DFT results

crystal, space group, functional, total magnetic moment per atom [μ_B/atom]
N3SiTa, C2/m, r²SCAN, 0.00
MgTe3, P42/mmc, r²SCAN, 0.00
CdSnTe4Zn, I-4, r²SCAN, 0.00
Be2CoFe, I4/mmm, r²SCAN, 0.00
As3Ge4HfSeTa3, P4mm, r²SCAN, 0.00
Ba6Mg12Bi11Sb, P31m, r²SCAN, 0.00
NiO6Pd3, Pmc21, r2SCAN+U, 0.20
F3O3ReTl2, P3m1, r2SCAN+rVV10, 0.00
CsTaAs2, I-42d, r²SCAN, 0.00
BiC4Li4, R-3m, PBEsol, 0.00
AlMnSi, P4/nmm, r²SCAN, 0.71
MoN4Zr2, Pnma, HSE06, 0.00
IrLaSc2Te6, Cmc21, HSE06, 0.00
InLiS4Zn2, I-42m, r²SCAN, 0.00
alpha-PtO2, P-3m1, r2SCAN+U, 0.00
1T-palladium disulfide, -, r²SCAN, 0.00